Simulation summary

We ran r²SCAN+D3(BJ) on SrSb<sub>2</sub>O<sub>4</sub> [R-3m, No. 166] (remark: doubtful: the cell is unstable against strain in DFT) and found that its second-order elastic constant C<sub>11</sub> is 104.2 GPa, its second-order elastic constant C<sub>12</sub> is 104.3 GPa, its second-order elastic constant C<sub>13</sub> is 16.41 GPa, its second-order elastic constant C<sub>33</sub> is 48.58 GPa and its second-order elastic constant C<sub>44</sub> is -6.27 GPa. When Ti<sub>2</sub>TaC [P6<sub>3</sub>/mmc, No. 194] is calculated with r²SCAN (remark: doubtful: the cell is unstable against strain in DFT), the second-order elastic constant C<sub>11</sub> is 118.5 GPa, the second-order elastic constant C<sub>12</sub> is 353.3 GPa, the second-order elastic constant C<sub>13</sub> is 82.51 GPa, the second-order elastic constant C<sub>33</sub> is 313.7 GPa and the second-order elastic constant C<sub>44</sub> is 18.76 GPa. We ran MACE-MPA-0 (machine-learned potential) on RuCo<sub>2</sub>Si<sub>4</sub> [R-3m, No. 166] and found that its second-order elastic constant C<sub>11</sub> is 147.4 GPa, its second-order elastic constant C<sub>12</sub> is 161.2 GPa, its second-order elastic constant C<sub>13</sub> is 116.4 GPa, its second-order elastic constant C<sub>33</sub> is 316.6 GPa and its second-order elastic constant C<sub>44</sub> is 111.9 GPa. When RbBr<sub>3</sub> [R-3m, No. 166] (lattice parameters set to KBr<sub>3</sub> values) is calculated with MACE-MPA-0 (machine-learned potential), the second-order elastic constant C<sub>11</sub> is 13.87 GPa, the second-order elastic constant C<sub>12</sub> is 12.28 GPa, the second-order elastic constant C<sub>13</sub> is 13.48 GPa, the second-order elastic constant C<sub>33</sub> is 21.11 GPa and the second-order elastic constant C<sub>44</sub> is -2.33 GPa.